| formula | symmetry | case | method | remark | result |
|---|---|---|---|---|---|
| Ca1 Cu1 Sr2 | P4mm | on the lattice of Sr2CaAu | hybrid DFT (HSE06) | doubtful | N(E) within ~0.2 eV of EF 0.857 states/eV per atom; mean carrier speed at the Fermi energy 3.013 10⁵ m/s |
| Ru1 V5 | Cmmm | +1.5% biaxial strain in the (100) plane, other dimensions held | HISS+SOC | - | theoretical bandgap 0.00 eV |
| As1 P1 Rh3 | I2₁2₁2₁ | +2.4% biaxial strain in the (100) plane, other dimensions held | HISS | - | N(E) within ~0.2 eV of EF 0.324 states/eV per atom; strain energy per atom 26.21 meV/atom; mean in-plane normal stress in the tension-positive convention 11.56 GPa |
| Cd4 S1 Se3 | Pm | +0.8% biaxial strain in the (001) plane | DFT (PBEsol) | - | lowest Γ-point phonon frequency excluding acoustic modes (imaginary reported as negative) 34.66 cm^-1 |
| B1 Na1 O4 Zr1 | I-4 | - | HISS | - | lowest Γ-point phonon frequency excluding acoustic modes (imaginary reported as negative) 128.3 cm^-1 |
| C2 Ta2 Ti1 V1 | Pm | - | hybrid DFT (HSE06) | doubtful: it includes the strain energy of another functional's geometry | formation energy from the elements -0.72 eV atom⁻¹ |
| MgAgZn | Imma | - | DFT (PBEsol) | - | average volume per atom 17.1 A^3/atom |
| Ba1 O1 Sn1 Sr2 | P4/mmm | - | DFT (r2SCAN) | - | volumetric mass density 5.087 g cm⁻³; average distance from each atom to its closest neighbor 2.841 Å; unit cell dimension a 5.224 Å; c 5.350 Å; avg. NN distance at the O site (6 neighbors) 2.633 Å |
| TaNbMoPd | F-43m | - | DFT (PBEsol) | - | N(E) within ~0.2 eV of EF 1.116 states/eV per atom; mean carrier speed at the Fermi energy 3.452 10⁵ m/s; Hill shear modulus 56.37 GPa; E_VRH 156.1 GPa; elastic constant C11 267.1 GPa; elastic constant C12 205.6 GPa |
| C1 In1 Mo1 Ti1 | P-6m2 | - | DFT (r2SCAN) | - | formation energy from the elements -0.50 eV atom⁻¹ |
| B2 Cl3 I3 | P-6 | at 1 GPa | rVV10 | - | lowest Γ-point phonon frequency excluding acoustic modes (imaginary reported as negative) 41.48 cm^-1 |
| Mo2 S5 Te1 W1 | P3m1 | - | DFT (PBEsol) | - | theoretical bandgap 0.00 eV |